Formula  System  Method  Remark  Result
single O atom inserted into amorphous Ti42C17N41  averaged over cells  r²SCAN  not checked against measurements; an unconverged hop may be higher; a cell of the glass isn't fully settled; the settled glass's own saddles weren't calculated, which makes the barrier unsure; a learned potential made the glass  zero-point correction to the activation energy of permeation (from triplet O2 gas) 0.02 eV
single He atom inserted into amorphous Ti37Al27C36  averaged over cells  r²SCAN  not checked against measurements; a cell of the glass isn't fully settled; the settled glass's own saddles weren't calculated, which makes the barrier unsure; a learned potential made the glass  zero-point correction to the activation energy of permeation (from He gas) 0.07 eV